[GGA-PBEsol] Cs4RbCuO2Se (P4/mmm): arithmetic mean of the Voigt and Reuss shear moduli = 7.80 GPa, Young's modulus (Voigt–Reuss–Hill average) = 20.92 GPa, stiffness matrix element C11 = 38.01 GPa, stiffness matrix element C12 = 9.71 GPa, stiffness matrix element C13 = 14.40 GPa